- amorphous In-Ga mixed oxide with a molar In-to-Ga ratio of 2:1, In atom (bonded to 6 O; 3.26 Å from the defect) at an O vacancy holding one H (charge +1; as H on metal; the missing O was bonded to 1 In and 2 Ga; nearest metals Ga at 1.8 Å, Ga at 2.0 Å, In at 2.6 Å, In at 3.3 Å and In at 3.3 Å): r2SCAN meta-GGA (remark: such values missed their lab check, which had only other elements; a learned potential made the glass) quadrupole coupling C_Q of ¹¹⁵In -168 MHz, field-gradient asymmetry η 0.69
- amorphous In-Ga-Zn oxide (In:Ga:Zn = 3:1:1), In atom (bonded to 5 O; to 6 O without the defect; 2.50 Å from the defect) at an O vacancy (charge +2; the missing O was bonded to 2 In, 1 Ga and 1 Zn; nearest metals Zn at 2.3 Å, In at 2.5 Å, In at 2.7 Å, Ga at 2.9 Å and In at 3.1 Å): HSE06 on r²SCAN geometries (remark: such values missed their lab check, which had only other elements; a learned potential made the glass) quadrupole coupling C_Q of ¹¹⁵In 281 MHz
- amorphous In-Ga-Zn oxide (In:Ga:Zn = 1:2:1), In atom (bonded to 5 O; 3.32 Å from the defect) at an O vacancy (charge +2; the missing O was bonded to 2 In, 1 Ga and 1 Zn; nearest metals In at 2.3 Å, In at 2.5 Å, Ga at 2.5 Å, Zn at 2.5 Å and In at 3.3 Å): LAK on r²SCAN geometries (remark: such values missed their lab check, which had only other elements; a learned potential made the glass) quadrupole coupling C_Q of ¹¹⁵In -116 MHz
- amorphous In-Ga mixed oxide with a molar In-to-Ga ratio of 1:2, In atom (bonded to 5 O at 2.03 to 2.32 Å), quenched, defect-free, sample ID 7: r²SCAN with semicore states (remark: such values missed their lab check, which had only other elements; a learned potential made the glass) quadrupole coupling C_Q of ¹¹⁵In -274 MHz
- amorphous In-Ga oxide (In:Ga = 3:1), In atom (bonded to 4 O at 2.03 to 2.08 Å), defect-free, quenched sample 7: r²SCAN with semicore states (remark: such values missed their lab check, which had only other elements; a learned potential made the glass) quadrupole coupling C_Q of ¹¹⁵In -260 MHz
- amorphous multicomponent oxide with In, Ga and Zn cations in a mole ratio of 2:1:2, In atom (bonded to 5 O and 1 H; to 6 O without the defect; 2.04 Å from the defect) at an O vacancy holding one H (charge -1; as H on metal; the missing O was bonded to 3 In and 1 Zn; nearest metals In at 1.8 Å, In at 2.2 Å, Zn at 2.2 Å, In at 2.3 Å and Zn at 3.7 Å): HSE06 on r²SCAN geometries (remark: such values missed their lab check, which had only other elements; a learned potential made the glass; it may ionize in a larger cell; metals trap two of the electrons, and in HSE06 such forms are almost never as stable as charge +1) quadrupole coupling C_Q of ¹¹⁵In 111 MHz
- amorphous In-Ga-Zn oxide (In:Ga:Zn = 3:2:1), In atom (neighbours O at 2.13, 2.15, 2.16, 2.20 and 2.22 Å; H at 1.88 Å; nearest metal Ga at 3.08 Å; 1.88 Å from the defect) at an O vacancy holding two H (charge +2; as one H on metal and a hydroxyl; the missing O was bonded to 2 In and 1 Ga; nearest metals In at 2.0 Å, In at 2.1 Å, Ga at 2.8 Å, Ga at 3.0 Å and Ga at 3.4 Å): r2SCAN meta-GGA (remark: such values missed their lab check, which had only other elements; a learned potential made the glass; the sign means little, as η is near 1) quadrupole coupling C_Q of ¹¹⁵In 114 MHz, field-gradient asymmetry η 0.92
- amorphous In-Zn mixed oxide with a molar In-to-Zn ratio of 5:1, In atom (bonded to 5 O at 2.06 to 2.29 Å), quenched, defect-free, sample ID 5: LAK on r²SCAN geometries (remark: such values missed their lab check, which had only other elements; a learned potential made the glass) quadrupole coupling C_Q of ¹¹⁵In 233 MHz
- amorphous In-Ga-Zn oxide (In:Ga:Zn = 1:4:1), In atom (bonded to 6 O at 2.02 to 2.44 Å), defect-free, quenched sample 4: r²SCAN with semicore states (remark: such values missed their lab check, which had only other elements; a learned potential made the glass) quadrupole coupling C_Q of ¹¹⁵In -305 MHz
- amorphous In-Ga-Zn oxide (In:Ga:Zn = 10:1:1), In atom (bonded to 6 O at 2.07 to 2.48 Å), defect-free, quenched sample 7: r²SCAN with semicore states (remark: such values missed their lab check, which had only other elements; a learned potential made the glass) quadrupole coupling C_Q of ¹¹⁵In -324 MHz
- amorphous multicomponent oxide with In, Ga and Zn cations in a mole ratio of 4:1:1, In atom (bonded to 6 O at 2.04 to 2.38 Å), quenched, defect-free, sample ID 6: r²SCAN with semicore states (remark: such values missed their lab check, which had only other elements; a learned potential made the glass) quadrupole coupling C_Q of ¹¹⁵In -370 MHz
- amorphous multicomponent oxide with In, Ga and Zn cations in a mole ratio of 1:1:2, In atom (bonded to 5 O; 2.26 Å from the defect) at an O vacancy (charge +2; the missing O was bonded to 2 In and 2 Zn; nearest metals Zn at 1.8 Å, In at 2.3 Å, In at 2.3 Å, Zn at 2.8 Å and Ga at 3.3 Å): r2SCAN meta-GGA (remark: such values missed their lab check, which had only other elements; a learned potential made the glass) quadrupole coupling C_Q of ¹¹⁵In 247 MHz, field-gradient asymmetry η 0.56
- amorphous multicomponent oxide with In, Ga and Zn cations in a mole ratio of 5:1:3, In atom (bonded to 5 O at 2.07 to 2.15 Å), quenched, defect-free, sample ID 5: LAK on r²SCAN geometries (remark: such values missed their lab check, which had only other elements; a learned potential made the glass) quadrupole coupling C_Q of ¹¹⁵In 199 MHz
- amorphous In-Zn mixed oxide with a molar In-to-Zn ratio of 1:5, In atom (bonded to 6 O; to 5 O without the defect; 2.88 Å from the defect) at an O vacancy (charge +2; the missing O was bonded to 4 Zn; nearest metals Zn at 2.2 Å, Zn at 2.2 Å, Zn at 2.3 Å, Zn at 2.6 Å and In at 2.9 Å): r2SCAN meta-GGA (remark: such values missed their lab check, which had only other elements; a learned potential made the glass) quadrupole coupling C_Q of ¹¹⁵In -273 MHz, field-gradient asymmetry η 0.41
- amorphous InGaZnO4 of low density (4.75 g/cm³), In atom (with a share of the trapped electrons; neighbours O at 2.11, 2.13 and 2.13 Å; nearest metal Ga at 2.63 Å; 1.46 Å from the defect) at an O vacancy (charge 0; the missing O was bonded to 2 In and 1 Ga; nearest metals In at 1.5 Å, Ga at 1.7 Å, Zn at 2.5 Å, In at 2.7 Å and Ga at 3.0 Å): r2SCAN meta-GGA (remark: such values missed their lab check, which had only other elements; a learned potential made the glass; includes a lasting rearrangement of the glass) quadrupole coupling C_Q of ¹¹⁵In -264 MHz, field-gradient asymmetry η 0.78
- amorphous In-Zn oxide (In:Zn = 1:2), In atom (bonded to 5 O; 2.32 Å from the defect) at an O vacancy (charge +2; the missing O was bonded to 2 In and 1 Zn; nearest metals In at 2.1 Å, Zn at 2.2 Å, In at 2.3 Å, Zn at 2.6 Å and Zn at 3.2 Å): r2SCAN meta-GGA (remark: such values missed their lab check, which had only other elements; a learned potential made the glass) quadrupole coupling C_Q of ¹¹⁵In -305 MHz, field-gradient asymmetry η 0.04
- amorphous-phase In$_2$O$_3$, In atom (bonded to 6 O; 3.95 Å from the defect) at an O vacancy with one H 3.3 Å away (charge -1; as H on metal; the missing O was bonded to 3 In; the metals nearest to the vacant site are In at 1.4 Å, In at 1.9 Å, In at 2.3 Å, In at 3.1 Å and In at 3.8 Å): HSE06 on r²SCAN geometries (remark: such values missed their lab check, which had only other elements; a learned potential made the glass; metals trap two of the electrons, and in HSE06 such forms are almost never as stable as charge +1) quadrupole coupling C_Q of ¹¹⁵In 23 MHz
- amorphous In-Zn mixed oxide with a molar In-to-Zn ratio of 1:3, In atom (bonded to 5 O; 3.85 Å from the defect) at an O vacancy holding one H (charge -1; as H on metal; the missing O was bonded to 3 In and 1 Zn; nearest metals In at 1.6 Å, In at 2.0 Å, Zn at 2.3 Å, In at 2.7 Å and In at 3.6 Å): HSE06 on r²SCAN geometries (remark: such values missed their lab check, which had only other elements; a learned potential made the glass; it may ionize in a larger cell; metals trap two of the electrons, and in HSE06 such forms are almost never as stable as charge +1) quadrupole coupling C_Q of ¹¹⁵In 235 MHz
- amorphous In-Zn mixed oxide with a molar In-to-Zn ratio of 1:1, In atom (bonded to 5 O at 2.09 to 2.19 Å), quenched, defect-free, sample ID 6: LAK on r²SCAN geometries (remark: such values missed their lab check, which had only other elements; a learned potential made the glass) quadrupole coupling C_Q of ¹¹⁵In 323 MHz
- amorphous In-Zn mixed oxide with a molar In-to-Zn ratio of 2:1, In atom (bonded to 5 O at 2.06 to 2.38 Å), quenched, defect-free, sample ID 4: r²SCAN with semicore states (remark: such values missed their lab check, which had only other elements; a learned potential made the glass) quadrupole coupling C_Q of ¹¹⁵In -350 MHz
- amorphous multicomponent oxide with In, Ga and Zn cations in a mole ratio of 5:1:6, In atom (bonded to 5 O; 2.24 Å from the defect) at an O vacancy (charge +2; the missing O was bonded to 1 In and 2 Zn; nearest metals In at 2.2 Å, Zn at 2.7 Å, Zn at 2.8 Å, Zn at 2.8 Å and Zn at 3.0 Å): HSE06 on r²SCAN geometries (remark: such values missed their lab check, which had only other elements; a learned potential made the glass; includes a lasting rearrangement of the glass; the sign means little, as η is near 1) quadrupole coupling C_Q of ¹¹⁵In 320 MHz
- amorphous multicomponent oxide with In, Ga and Zn cations in a mole ratio of 2:3:1, In atom (bonded to 5 O and 1 H; to 6 O without the defect; 2.08 Å from the defect) at an O vacancy with one H 3.4 Å away (charge -1; as H on metal; the missing O was bonded to 2 In, 1 Ga and 1 Zn; the metals nearest to the vacant site are In at 1.5 Å, In at 1.8 Å, In at 2.6 Å, In at 2.8 Å and Ga at 3.4 Å): LAK on r²SCAN geometries (remark: such values missed their lab check, which had only other elements; a learned potential made the glass; metals trap two of the electrons, and in HSE06 such forms are almost never as stable as charge +1) quadrupole coupling C_Q of ¹¹⁵In 210 MHz
- amorphous In-Ga-Zn oxide (In:Ga:Zn = 3:1:2), In atom (bonded to 5 O; 3.07 Å from the defect) at an O vacancy holding one H (charge -1; as H on metal; the missing O was bonded to 1 In and 3 Zn; nearest metals Zn at 1.7 Å, Zn at 1.9 Å, In at 2.0 Å, Zn at 2.1 Å and Zn at 3.3 Å): LAK on r²SCAN geometries (remark: such values missed their lab check, which had only other elements; a learned potential made the glass; it may ionize in a larger cell; metals trap two of the electrons, and in HSE06 such forms are almost never as stable as charge +1) quadrupole coupling C_Q of ¹¹⁵In 149 MHz
- amorphous In-Ga mixed oxide with a molar In-to-Ga ratio of 1:5, In atom (bonded to 5 O at 2.03 to 2.28 Å), quenched, defect-free, sample ID 7: LAK on r²SCAN geometries (remark: such values missed their lab check, which had only other elements; a learned potential made the glass; the sign means little, as η is near 1) quadrupole coupling C_Q of ¹¹⁵In -294 MHz